Simulation summary

Formula  Space group  Theory  Result
BaZnSi  P-6m2  r²SCAN  PDOS(E_F) of barium 5d orbitals per eV per atom of Ba 0.39; PDOS(E_F) of zinc 3d orbitals per eV per atom of Zn 0.003; PDOS(E_F) of silicon 3p orbitals per eV per atom of Si 0.17
Fr2Tl2Pb  C2/c  r²SCAN  EFG tensor eigenvalue V_zz for Fr 11.8 ×10²¹ V/m²; EFG asymmetry (Fr) 0.42; EFG tensor eigenvalue V_zz for Tl 34.8 ×10²¹ V/m²; EFG asymmetry (Tl) 0.26; EFG tensor eigenvalue V_zz for Pb 23.3 ×10²¹ V/m²; EFG asymmetry (Pb) 0.35
Zn2(SeO3)F2  Pnma  r²SCAN  average Bader volume of Zn 8.8 Å3; average Bader volume of Se 14.2 Å3; average Bader volume of O 13.1 Å3; average Bader volume of F 12.5 Å3
HfNb2Ir  F-43m  r²SCAN  interband ε_2 at 0.5 eV 72; interband ε_2 at 0.75 eV 67; interband ε_2 at 1 eV 57; interband ε_2 at 1.25 eV 65; interband ε_2 at 1.5 eV 41; interband ε_2 at 2 eV 27
LaTiGe  P4/nmm  r²SCAN  average Bader volume of La 27.0 Å3; average Bader volume of Ti 14.2 Å3; average Bader volume of Ge 30.3 Å3
Mg2Zn3Al  Fmmm  r²SCAN  enthalpy of formation -0.1 eV/atom
BaAu2SnBi  I-4m2  r²SCAN+rVV10  bulk modulus 67 GPa
C14 FeBe2  P6_3/mmc  r²SCAN  electronic DOS at the Fermi energy 0.27 per eV per atom
RbKPuO4  Cmcm  r²SCAN+U  μ_0M 0.18 T
Nb2Ru5AlSi2  P4/mbm  r²SCAN  4d orbital population per Nb atom (occupied states) 4.0; DOS-weighted average of E − E_F over occupied Nb 4d states -2.68 eV; 4d orbital population per Ru atom (occupied states) 7.5; DOS-weighted average of E − E_F over occupied Ru 4d states -3.02 eV; 3p orbital population per Al atom (occupied states) 2.1; DOS-weighted average of E − E_F over occupied Al 3p states -3.52 eV
phosphorus  Pmna  r²SCAN+rVV10  interband ε_2 at 3 eV 5.9; interband ε_2 at 5 eV 17
As2Te3O11  P-1  r²SCAN+rVV10  single-crystal elastic constant C45 -8.5 GPa; single-crystal elastic constant C46 -9.0 GPa; single-crystal elastic constant C56 12.2 GPa
Fr4P2S6  C2/m  r²SCAN+rVV10  mean Bader effective charge Q_B of Fr 0.83 e; mean Bader effective charge Q_B of P 1.39 e; mean Bader effective charge Q_B of S -1.02 e
YPdAl  Pbcm  r²SCAN  R at λ = 450 nm 41 %; R at λ = 550 nm 55 %; R at λ = 633 nm 60 %; R at λ = 650 nm 60 %
KCO2N5  P2_1/c  r²SCAN  EFG tensor eigenvalue V_zz for K -2.02 ×10²¹ V/m²; EFG asymmetry (K) 0.80; magnitude of the K quadrupole coupling constant 2.95 MHz; position of the highest-frequency peak in the potassium NQR spectrum 1.63 MHz; EFG tensor eigenvalue V_zz for C 1.64 ×10²¹ V/m²; EFG asymmetry (C) 0.05
ZrPd5Ge  P4/mmm  r²SCAN  4d orbital population per Zr atom (occupied states) 2.7; DOS-weighted average of E − E_F over occupied Zr 4d states -3.73 eV; 4d orbital population per Pd atom (occupied states) 9.3; DOS-weighted average of E − E_F over occupied Pd 4d states -3.86 eV; 4s orbital population per Ge atom (occupied states) 1.4; DOS-weighted average of E − E_F over occupied Ge 4s states -9.95 eV